SiNCl (space group Pca2_1) was studied in AFQMC on cohesion (against r2SCAN), where its auxiliary-field quantum Monte Carlo correction to the cohesive energy equals 0.08 eV/atom.

LiZnN (space group F-43m) was studied in AFQMC on cohesion (against r2SCAN), where its auxiliary-field quantum Monte Carlo correction to the cohesive energy equals 0.01 eV/atom.

BaTi(PO4)2 (space group C2/m) was studied in AFQMC on cohesion (against r2SCAN), where its auxiliary-field quantum Monte Carlo correction to the cohesive energy equals -0.10 eV/atom.

PbO2 (space group I-42d) was studied in AFQMC on cohesion (against r2SCAN), where its auxiliary-field quantum Monte Carlo correction to the cohesive energy equals 0.20 eV/atom.

Ca2(O2)F2 (space group C2/m) was studied in AFQMC on cohesion (against r2SCAN), where its auxiliary-field quantum Monte Carlo correction to the cohesive energy equals -0.14 eV/atom.

4H-SiC (space group P63mc) was studied in AFQMC on cohesion (against r2SCAN), where its auxiliary-field quantum Monte Carlo correction to the cohesive energy equals 0.03 eV/atom.

Within AFQMC on cohesion (against r2SCAN+rVV10), thallium bismuth selenide (space group R-3m) is found to have an auxiliary-field quantum Monte Carlo correction to the cohesive energy of -0.03 eV/atom.

Within AFQMC on cohesion (against r2SCAN), Mg2GeO4 (space group Fd-3m) is found to have an auxiliary-field quantum Monte Carlo correction to the cohesive energy of 0.02 eV/atom.

ZnGaAsS (space group R3m) was studied in AFQMC on cohesion (against r2SCAN), where its auxiliary-field quantum Monte Carlo correction to the cohesive energy equals 0.05 eV/atom.

Within AFQMC on cohesion (against r2SCAN+rVV10), magnesium telluride (space group F-43m) is found to have an auxiliary-field quantum Monte Carlo correction to the cohesive energy of -0.13 eV/atom.

Within AFQMC on cohesion (against r2SCAN), lead difluoride (space group Fm-3m) is found to have an auxiliary-field quantum Monte Carlo correction to the cohesive energy of 0.10 eV/atom.

vacancy-ordered double perovskite Cs2TeCl6 (space group Fm-3m) was studied in AFQMC on cohesion (against r2SCAN+rVV10), where its auxiliary-field quantum Monte Carlo correction to the cohesive energy equals -0.09 eV/atom.

Within AFQMC on cohesion (against r2SCAN), Ag3MoO3F3 (space group R3) is found to have an auxiliary-field quantum Monte Carlo correction to the cohesive energy of -0.04 eV/atom.

rhombohedral germanium monotelluride was studied in AFQMC on cohesion (against r2SCAN+rVV10), where its auxiliary-field quantum Monte Carlo correction to the cohesive energy equals -0.12 eV/atom.

Within AFQMC on cohesion (against r2SCAN+rVV10), LiAlSeS (space group Pmm2) is found to have an auxiliary-field quantum Monte Carlo correction to the cohesive energy of -0.03 eV/atom.

Within AFQMC on cohesion (against r2SCAN+rVV10), Cs2SiI6 (space group Fm-3m) is found to have an auxiliary-field quantum Monte Carlo correction to the cohesive energy of 0.01 eV/atom.